DFT results

4H-SiC (space group P63mc), Y on Si's site, 4H polytype, charge 0, spin 1/2, on the quasi-cubic site of Si, about Cs symmetry, nucleus: C with 3 Si at 1.85 to 1.88 Å and 1 Y at 2.23 Å, with the most spin
functional: PBEsol on HSE06 geometries
carbon-13 contact hyperfine coupling: 44.8 MHz
¹³C anisotropic hyperfine parameter b (A∥ = a + 2b): 38.4 MHz
net spin within the atom's Voronoi cell: 0.406 electrons

C (space group Fd-3m), vacancy of C, charge -2, spin 1, about C3v symmetry, nucleus: C with 4 C at 1.54 to 1.55 Å, 2.45 Å from the atom with the most spin, mean of 6 alike
functional: r2SCAN on HSE06 geometries
remark: in a test radical the isotropic part was over 25% off the all-electron value
carbon-13 contact hyperfine coupling: 16.3 MHz
¹³C anisotropic hyperfine parameter b (A∥ = a + 2b): 1.96 MHz

β-silicon nitride, C incorporated on the Si sublattice paired with the H interstitial (C_Si–H_i), charge 0, spin 1/2, about Cs symmetry, nucleus: C with 3 N at 1.44 to 1.47 Å, part of the defect and with the most spin
functional: PBEsol on HSE06 geometries
remark: this charge is never the stable one
carbon-13 contact hyperfine coupling: 196 MHz
¹³C anisotropic hyperfine parameter b (A∥ = a + 2b): 61.9 MHz
net spin within the atom's Voronoi cell: 0.543 electrons